First-principles data

Compound  Symmetry  System  Method  Result  expt.
Nb₄Al  No. 69  +0.75% axial strain in the [001] direction  PET-OMAD-S (machine-learned potential)  energy relative to the unstrained cell 0.340 meV/atom; uniaxial stress, positive in tension 0.809 GPa  -
CuAgSbO₃  No. 7  pressurized to 10 GPa  r2SCAN+D3(BJ)  mean electron effective mass 1.42 m_e  -
C₁₀H₁₆N₂Se₂  No. 2  pressurized to 1 GPa  HSE06+D3  calculated smallest direct gap 3.534 eV  -
C₂₆H₁₀F₄S₄  No. 14  pressurized to 1.5 GPa  LDA  calculated band gap 1.86 eV  -
beta-Ga₂O₃  No. 12  -  HSE06@PBE  calculated band gap 4.01 eV  band gap = 4.85 eV (β, approximate)
Au₂GeSe₃  No. 9  -  PET-MAD-S 1.6 (machine-learned potential)  formation energy -0.13 eV/atom  -
ordered NbTiRuAl₀.₇₅Ga₀.₂₅  No. 215  -  PET-OMat-S (machine-learned potential)  formation energy -0.34 eV/atom  -
BaCoNi₃O₈  No. 166  -  HSE06  net magnetic moment 0.08 μB/atom  -
Cr3Al4  I4/mmm  -  SCAN  formation energy -0.19 eV/atom  -
WZ AlAs  -  +1% axial strain in the [0001] direction  PET-MAD-S 1.6 (machine-learned potential)  energy relative to the unstrained cell 0.906 meV/atom; uniaxial stress, positive in tension 1.306 GPa  -
CIN  No. 59  -  r2SCAN-L  hole mass (harmonic mean over directions) 1.184 m_e  -
Co₇Pd  No. 187  -  MACE-MPA-0 (machine-learned potential)  shear modulus (Hill average) 87.42 GPa; Young's modulus (Hill average) 227.6 GPa; elastic constant C11 321.1 GPa; elastic constant C12 138.8 GPa; elastic constant C13 110.7 GPa; elastic constant C33 360.7 GPa  -